According to DFT-r2SCAN, Ta₄CN₃ in No. 221 has an average interband ε2 from 800 to 2500 nm of 35.9, a mean absorption cross section per unit volume of a small sphere in water at wavelengths from 700 to 1350 nm of 0.8 μm² per μm³ and a mean absorption cross section per unit volume of a small sphere in water at wavelengths from 400 to 700 nm of 15.8 μm² per μm³.